First-principles data

Sc3PtGa5 [P-62m] was studied in HSEsol, where its electronic density of states near the Fermi level (within about 0.2 eV) equals 0.184 states/eV per atom.
Within HSE06 hybrid DFT, a (001) slab of Sc3Hf2N4 [#12] (13.4 Å thick film) is found to have a work function φ of 3.7 eV.
Within MACE-MPA-0 (machine-learned potential), O substituting for N (next to 2 Nb and 4 Zr) in Zr2TiNb2N5 [I4mm] (1 in 25) is found to have a substitutional energy of -1.4 eV.
Within MACE-MPA-0 (machine-learned potential), ordered GaP0.6As0.4 [#8] is found to have an average volume per atom of 22 Å3/atom.
Within r2SCAN+D3(BJ), Au2AlGaGe2Se8 [#5] (remark: doubtful) is found to have a mh* (harmonic average over directions) of 1.313 m₀.
Within HSE06 hybrid DFT, Se substituting for Br (2-fold site) in KBr3 [R-3m] (1 in 24) is found to have a net spin magnetic moment per cell of 1 μB and a largest atomic spin magnetic moment of 0.588 μB.
Within r2SCAN meta-GGA, a Cd substitutional on Al (Cd_{Al}) (8-fold site) in MoRu5Al4 [#123] (1/16 substitution) is found to have an electronic density of states near the Fermi level (within about 0.4 eV) of 0.697 states/eV per atom.
A neutral S-on-Te antisite in Cd2HgS2Te [Imm2] (30-atom cell) was studied in DD-PBE0, where its calculated widest gap in the density of states around EF equals 0.890 eV and its calculated E_LUMO − E_HOMO equals 0.890 eV.